DFT results

ZrTiPdIn (No. 99) was studied in HSEsol, where its calculated band gap equals 0.00 eV.
A (010)-oriented surface of Na<sub>2</sub>CN<sub>2</sub> (sodium cyanamide) (No. 12) (9.9 Å slab) was studied in r2SCAN, where its electron affinity (EA) equals 1.09 eV.
Within BLYP, a (100)-oriented surface of InAu<sub>3</sub>Sn (No. 59) (3.7 Å slab) (remark: doubtful) is found to have an electronic density of states near the Fermi level (within about 0.2 eV) of 0.274 states/eV per atom.
Ag<sub>2</sub>Al<sub>5</sub> (No. 139) was studied in r2SCAN, where its electronic density of states near the Fermi level (within about 0.4 eV) equals 0.338 states/eV per atom.
Within vdW-DF2, the (100) surface of LaIrGe2Si (I4mm) (8.8 Å film) is found to have an electronic density of states near the Fermi level (within about 0.2 eV) of 0.529 states/eV per atom.
The (10-10) surface of Zr3PtPd2Al3 (P-62m) (17.9 Å film) was studied in r2SCAN+SOC, where its calculated band gap equals 0.00 eV.
Within r2SCAN, a (100)-oriented surface of Ca<sub>3</sub>Ag<sub>2</sub> (No. 127) (12.0 Å slab) is found to have a work function Φ of 2.92 eV.
Within B1WC, CsCuZrSe3 (Cmcm) is found to have a calculated largest gap near E<sub>F</sub> of 1.192 eV and a calculated energy gap between occupied and unoccupied states of 1.192 eV.